According to DFT (LDA), the (1 0 0) surface plane of intermetallic MgAgCu2 (space group I4/mmm) (3.8 Å thick layer) (remark: doubtful: it includes the strain energy of another functional's geometry) has a specific surface energy of 1.52 J m⁻².
At the r²SCAN+SOC level, neutral H(i) in Hf3Zr3NiSb2 (hafnium zirconium nickel antimonide) (space group P31m) (27-atom supercell, elemental reference states) (remark: doubtful: it includes the strain energy of another functional's geometry) shows a ΔE_f of -0.56 eV.
According to OFR2, intermetallic MgAg2In (space group Fm-3m) has a mean density of states in a window of roughly ±0.2 eV centred on E_F of 0.209 states/eV per atom and a mean carrier speed at the Fermi energy of 13.99 10⁵ m/s.
According to DFT (PBEsol), intermetallic Zr3CoAl3Sn2 (space group P-62m) has a mean density of states in a window of roughly ±0.2 eV centred on E_F of 0.626 states/eV per atom, a DOS spin polarization near E_F of -1.36 %, an isotropic shear modulus μ (Hill approximation) of 61.24 GPa, a Hill-averaged Young's modulus of 155.7 GPa, an elastic stiffness c11 of 171.5 GPa and an elastic stiffness c12 of 86.15 GPa.
According to SevenNet-0 (machine-learned potential), a neutral Zr-on-Mo antisite in ZrMoSeTe3 (space group P3m1) (24-atom cell, from the pure elements) (remark: doubtful: it includes the strain energy of another functional's geometry) has a ΔE_f of -1.46 eV.
At the DFT (LDA) level, H(O) (next to 1 Cu) in Ca2CuO3 (calcium copper oxide) (space group Immm) (6.67% H substitution) shows a mean density of states in a window of roughly ±0.4 eV centred on E_F of 0.173 states/eV per atom.
At the DFT (PBEsol) level, S substituting for O in MgH4O2At2 (space group C2/m) (1 in 8) shows a substitutional energy of 3.35 eV.
According to hybrid DFT (HSE06), intermetallic FeGa3 (space group P4_2/mnm) has a theoretical max. energy gap near E_F of 0.977 eV and a theoretical energy gap between occupied and unoccupied states of 0.977 eV.
According to AM05, a (001) film of PtPd8Sn2 (about 12 Å thick (on the ordered crystal's own axes), with Au for the outermost Pd) has a theoretical band gap of 0.00 eV.
At the DFT (r2SCAN) level, Ta(Zr) in intermetallic ZrAgIn2 (space group P4/mmm) (1 out of 8) shows a mean density of states in a window of roughly ±0.4 eV centred on E_F of 0.360 states/eV per atom.
According to r²SCAN+SOC, neutral Ga(Mg) in intermetallic MgLaCuGa (space group F-43m) (supercell of 32 atoms) has a mean density of states in a window of roughly ±0.4 eV centred on E_F of 0.414 states/eV per atom.
At the DFT (PBEsol) level, the (10-10) surface of Sc4Ni2ZnGa (space group R-3m) (3.9 Å film) shows a specific surface energy of 1.53 J m⁻².